## protolytic elimination of HCl from SiCl3NH2 + NH3 to form SiCl2(NH2)2 in the gas phase
ωB97X-D3(BJ) results
Si-Cl distance (reacting bond in the first reactant): 2.04 Å
Si-Cl Mayer bond order (reacting bond in the first reactant): 1.20
Hirshfeld charge on the Si in the first reactant: 0.38 e
H-N distance (reacting bond in the second reactant): 1.01 Å
H-N Mayer bond order (reacting bond in the second reactant): 1.00